Q: What does ωB97M-V//ωB97X-D3(BJ) give for gaseous Cr(C2Me2)(CO)4 (name: (2-butyne)tetracarbonylchromium)?
A: The change in the cation's energy on relaxing from the neutral's geometry is -0.38 eV and the change in the anion's energy on relaxing from the neutral's geometry is -0.35 eV.

Q: What does ωB97M-V//ωB97X-D3(BJ) give for gaseous Te(OiPr)2 (name: diisopropoxotellurium)?
A: The change in the cation's energy on relaxing from the neutral's geometry is -0.39 eV.